DFT results

Within rev-vdW-DF2, Ge3Si5C5Sn3 (P3m1) is found to have a volume per atom of 16.4 A^3/atom.
Within r2SCAN, ordered CsPbCl<sub>1.5</sub>I<sub>0.5</sub>Br (Pmm2) is found to have an orientationally averaged effective hole mass (harmonic average) of 0.213 m0.
Within RPBE, Hf1 O4 V1 (Pc) (in the ferromagnetic phase) is found to have a magnetic moment per atom of 0.17 μB per atom.
langasite-type Sr<sub>3</sub>Al<sub>3</sub>Si<sub>2</sub>TaO<sub>14</sub> was studied in PBEsol, where its volume per atom equals 12.7 A^3/atom.
Within PBE, Ba2 O6 Os1 Zn1 (Fm-3m) (pressurized to 3 GPa) is found to have a calculated band-gap energy of 0.00 eV.
ordered Sn<sub>0.5</sub>Si<sub>0.5</sub>C (P-6m2) was studied in rev-vdW-DF2, where its C<sub>13</sub> equals 7.65 GPa, its C<sub>33</sub> equals 25.91 GPa, its C<sub>44</sub> equals 6.06 GPa and its polycrystalline Poisson's ratio ν (Hill average) equals 0.296.
Within WC, Pt4 Si3 V1 (Pm) (remark: doubtful: it relaxed to a cell whose proportions differ from the given one's by over 8%) is found to have a volume per atom of 14.8 A^3/atom.
Within PBE, ordered ZrS<sub>1.75</sub>Se<sub>0.25</sub> (R3m) is found to have a bulk modulus B<sub>0</sub> of 39 GPa.
1T-PtSe<sub>2</sub> (ε<sub>biax</sub> = -3% in the (0001) plane) was studied in rev-vdW-DF2, where its lowest optical-branch frequency at the BZ center (negative for an imaginary mode) equals 169.4 cm^-1.
Within PBEsol, Mg2NCl (R-3m) (+1.5% shear strain between [11-20] and [1-100]) is found to have a mean nearest-neighbour (NN) spacing of 2.281 Å, a minimum first-shell distance around Mg of 2.134 Å and a maximum distance from Mg to its first-shell neighbors of 2.158 Å.
Within PET-OMAD-S (machine-learned potential), SnSi7C8 (R3m) (-1% uniaxial strain along [11-20]) is found to have a volume per atom of 10.9 A^3/atom.
Within PBEsol, PtNi3Al4 (Pm) is found to have a calculated band-gap energy of 0.00 eV.
YGa2N3 (Immm) was studied in rev-vdW-DF2 (remark: doubtful), where its orientationally averaged effective hole mass (harmonic average) equals 0.644 m0.
Within PBEsol, a 2D form of Br2 Cu1 (remark: without LO-TO splitting) is found to have a highest phonon wavenumber at q = 0 (without LO–TO splitting) of 175 cm^-1.
Within MACE-MPA-0 (machine-learned potential), ordered Hf<sub>0.5</sub>Ti<sub>0.5</sub>NbC<sub>2</sub> (C2/m) (ε<sub>biax</sub> = -0.5% in the (100) plane) is found to have a volume per atom of 11.3 A^3/atom.
As measured, unstrained SiO2 (α-quartz, P3221) has a = 4.914, c = 5.405 Å. As measured, unstrained SiO2 (β-quartz (low-temperature form, trigonal), P3121) has a density of 2.65 g/cm³ (293 K). Within PBEsol, low quartz (SiO<sub>2</sub>) (ε<sub>biax</sub> = -1% in the (0001) plane) is found to have an a-axis lattice constant of 4.898 Å, a unit-cell edge length c of 5.452 Å, a density ρ of 2.643 g/cm³, a mean nearest-neighbour (NN) spacing of 1.620 Å, a minimum first-shell distance around Si of 1.620 Å and a maximum distance from Si to its first-shell neighbors of 1.624 Å.
Fe2Ni (I4/mmm) was studied in LDA, where its near-Fermi-level density of states (DOS, window half-width ≈ 0.2 eV) equals 0.832 states/eV per atom, its avg. Fermi velocity v<sub>F</sub> equals 3.503 10⁵ m/s, its DOS spin polarization near E<sub>F</sub> equals -34.65 % and its largest atomic spin magnetic moment equals 2.518 Bohr magnetons.
Within PBE0@PBE, Ga1 Se1 Te1 Tl1 (C2) (applied [100]–[010] shear of +1.12%) (remark: doubtful: the k-points may have missed a band edge, or a crossing of bands) is found to have a calculated band-gap energy of 1.24 eV.
Se1 Te1 Ti1 (P-3m1) was studied in PBE+D3(BJ), where its volume per atom equals 23.6 A^3/atom.
Experimentally, S2 Sn1 (CdI2 type (C6), P-3m1) has a smallest direct gap of 2.88 eV (direct transition, optical absorption). S2 Sn1 (Fd-3m) was studied in HSE06@PBE, where its calculated E<sub>g</sub>^dir equals 2.153 eV.
Within LAK, ordered Si<sub>0.25</sub>Ge<sub>0.75</sub> (P-4m2) is found to have a formation energy from the elements of 0.03 eV atom⁻¹.
Within PBEsol, BaSrHf2O6 (P4/mmm) (+2% biaxial strain in the (100) plane) is found to have a mean biaxial stress (tension positive) of 7.208 GPa.
Within rigid-ion Morse (force field), Ba1 O9 Sr2 Zr3 (P-3m1) (remark: without LO-TO splitting) is found to have a highest phonon wavenumber at q = 0 (without LO–TO splitting) of 947 cm^-1.
Within PBEsol, a sheet of Ba3SnO4 (remark: doubtful) is found to have an a-axis lattice constant of 4.678 Å.
Within PBEsol, TiNiGe (Pnma) (+1.2% biaxial strain in the (010) plane) is found to have an elastic strain energy of 2.628 meV/atom and a mean biaxial stress (tension positive) of 2.989 GPa.
Ba2RuSnO6 (P4/mmm) was studied in LDA (remark: doubtful: it includes the strain energy of another functional's geometry), where its formation energy from the elements equals -2.42 eV atom⁻¹.
Within HSE06@PBE, Si2 Sn1 (I-4m2) (ε<sub>biax</sub> = -0.75% in the (001) plane) is found to have a calculated band-gap energy of 0.79 eV.
A sheet of WMoSe4 (+1% biaxial strain in its plane) was studied in PET-MAD-S 1.6 (machine-learned potential) (remark: without LO-TO splitting), where its highest phonon wavenumber at q = 0 (without LO–TO splitting) equals 336 cm^-1.
Cr1 O3 Y1 (R-3c) was studied in HSE06, where its calculated band-gap energy equals 4.51 eV.
B4 N3 Sb1 (Imm2) was studied in LDA (remark: doubtful: it includes the strain energy of another functional's geometry), where its formation energy from the elements equals -0.10 eV atom⁻¹.
Within PET-MAD-S 1.6 (machine-learned potential), C3 Si5 (P-43m) is found to have a lowest optical-branch frequency at the BZ center (negative for an imaginary mode) of 275.1 cm^-1.
Cu2 In1 O4 Sc1 (C2/m) was studied in rSCAN (remark: doubtful), where its orientationally averaged effective hole mass (harmonic average) equals 3.522 m0.